Computed values

crystal, case, theory, remark, thermochemical threshold energy at 0 K [eV]
gas-phase dissociative ionization e⁻ + P(tBu) → P⁺ + tBu + 2 e⁻, -, PBE0-D3(BJ)//ωB97X-D3(BJ), not checked against measurements, 12.91
the gas-phase dissociative electron attachment e⁻ + GeCl2I → GeClI⁻ + Cl, -, ωB97M-V//ωB97X-D3(BJ), not checked against measurements, 0.38
the gas-phase dissociative electron attachment e⁻ + Si3H8 → Si2H5⁻ + SiH3, -, PBE0-D3(BJ)//ωB97X-D3(BJ), not checked against measurements, 1.37
the gas-phase ion-pair formation e⁻ + IrCl2(NH2) → IrCl2⁻ + NH2⁺ + e⁻, -, r2SCAN-D4//ωB97X-D3(BJ), not checked against measurements, 10.88
gas-phase dissociative ionization e⁻ + MgCl(NMe2) → Mg(NMe2) + Cl⁺ + 2 e⁻, -, CCSD(T)//ωB97X-D3(BJ), not checked against measurements, 17.73
gas-phase ion-pair dissociation e⁻ + IrCl2(OH) → IrCl(OH)⁺ + Cl⁻ + e⁻, -, PBE0-D3(BJ)//ωB97X-D3(BJ), not checked against measurements; a ground state's spin is unsure, 8.63
gas-phase electron-impact dissociative ionization HfCl4(PH3) + e⁻ → PH3⁺ + HfCl4 + 2e⁻, -, r2SCAN-D4//ωB97X-D3(BJ), not checked against measurements, 10.06
gas-phase dissociative ionization e⁻ + GaH3(thf) → GaH3 + THF⁺ + 2 e⁻, thf: tetrahydrofuran, B2GP-PLYP-D3(BJ)//ωB97X-D3(BJ), not checked against measurements, 10.09